DFT results

Formula, Space group, Theory, Remark, Result
SrMo2O4, I41/amd, r2SCAN+U, -, maximum local magnetic moment 1.77 μ_B; magnetization 0.00 T; energy gain of the FM state over the most stable alternative spin configuration -42 meV per magnetic atom
Ge1 La1, No. 62, r2SCAN, the magnetic order is undecided, maximum local magnetic moment 0.07 μ_B; magnetization 0.00 T; absolute DOS spin polarization at EF 0.00 %; energy gain of the FM state over the most stable alternative spin configuration -3 meV per magnetic atom
alpha-Cr5Al8, -, r2SCAN, -, maximum local magnetic moment 2.87 μ_B; magnetization 0.11 T; absolute DOS spin polarization at EF 19 %
Li2MnH4, Cmmm, r2SCANh, -, maximum local magnetic moment 3.64 μ_B; magnetization 0.00 T